First-principles data

ordered Sn0.6Si0.4 (space group R-3m), at 0.5 GPa by optPBE-vdW -> density of states within about 0.2 eV of the Fermi level 0.057 states/eV per atom
TiTaNbMo6 (space group P312), -1.5% (0001) biaxial strain by DFT-PBEsol -> density of states within about 0.2 eV of the Fermi level 0.639 states/eV per atom, energy relative to the unstrained cell 5.766 meV/atom, mean in-plane stress, positive in tension -3.954 GPa
TaSbRh6 (space group P4/mmm), ε = -3.6% along [110], all other strain components zero by DFT-PBEsol -> density of states within about 0.2 eV of the Fermi level 0.586 states/eV per atom, energy relative to the unstrained cell 31.52 meV/atom, uniaxial stress, positive in tension -20.52 GPa
CdRuGa (space group Cmcm), in the MgRuGa lattice by DFT-r2SCAN -> density of states within about 0.2 eV of the Fermi level 0.356 states/eV per atom
TaV3Pd4 (space group Pmm2) by rSCAN -> density of states within about 0.2 eV of the Fermi level 0.819 states/eV per atom
YCu2Sn2 (space group P4/nmm), +2% biaxial (001) strain at constant perpendicular cell length by DFT-HSE06 (remark: doubtful) -> density of states within about 0.2 eV of the Fermi level 0.267 states/eV per atom
ordered Ge0.75Si0.25C (space group Pm) by DFT (LDA) -> density of states within about 0.2 eV of the Fermi level 0.221 states/eV per atom
Pd2CuIn (space group P4/mmm), +1% (110) biaxial strain by DFT-r2SCAN -> density of states within about 0.2 eV of the Fermi level 0.213 states/eV per atom, energy relative to the unstrained cell 2.250 meV/atom, mean in-plane stress, positive in tension 2.382 GPa
La3Zn4Si2 (space group P-62m) by OFR2 -> density of states within about 0.2 eV of the Fermi level 0.542 states/eV per atom
CoAl2Sn2 (space group C2/m) by SCAN -> density of states within about 0.2 eV of the Fermi level 0.389 states/eV per atom
LaPtGa5 (space group P4/mmm) by DFT-r2SCAN (remark: doubtful) -> density of states within about 0.2 eV of the Fermi level 0.402 states/eV per atom
La2PdPtGe2N2 (space group P-4m2), +1.6% uniaxial strain along [110] by DFT-HSE06 -> density of states within about 0.2 eV of the Fermi level 0.295 states/eV per atom
Sc5PdGe4 (space group P4/mmm) by HSE12+SOC -> density of states within about 0.2 eV of the Fermi level 0.490 states/eV per atom
Ni5Mn2Sb (space group I4/mmm) by LAK -> density of states within about 0.2 eV of the Fermi level 0.535 states/eV per atom, largest spin moment on one atom 3.755 μB
Cr8Ir (space group I4/mmm) by DFT-PBEsol -> density of states within about 0.2 eV of the Fermi level 1.034 states/eV per atom
Ti3Zn5 (space group Pmmm) by AM05 -> density of states within about 0.2 eV of the Fermi level 0.866 states/eV per atom, largest spin moment on one atom 0.000 μB